First-principles data

According to r2SCAN+SOC, half-Heusler VRuSb [F-43m] has a shear modulus (Hill average) of 53.77 GPa, a Young's modulus (Hill average) of 146.4 GPa, an elastic constant C11 of 255.4 GPa, an elastic constant C12 of 135.8 GPa, an elastic constant C44 of 50.09 GPa and a Poisson's ratio (Hill average) of 0.361.
According to rigid-ion Morse (force field), B3 MgO has a shear modulus (Hill average) of 29.96 GPa, a Young's modulus (Hill average) of 83.04 GPa, an elastic constant C11 of 135.6 GPa, an elastic constant C12 of 114.2 GPa, an elastic constant C44 of 57.88 GPa and a Poisson's ratio (Hill average) of 0.386. In experiments on MgO (Fm-3m), the shear modulus is 128 GPa (recommended reference value G0, fully dense) and the Young's modulus is 332 GPa (298 K, Irtran 5). In experiments on MgO (phase not stated), the Poisson's ratio is 0.18 (zero pressure).